DFT results

| Formula | Symmetry | Case | Theory | Remark | Result |
|---|---|---|---|---|---|
| GePtS$_2$Se$_2$ | - | Sb-for-Se substitution in a sheet, 1 of 12 replaced | PBEsol | doubtful: the moment doesn't fit the electron count, so bands are partly filled on this k-mesh | net spin moment of the cell 0.502 μB; largest spin moment on one atom 0.057 μB |
| CoCu$_4$ | No. 12 | - | PBE | - | net magnetic moment 0.3 μB per atom |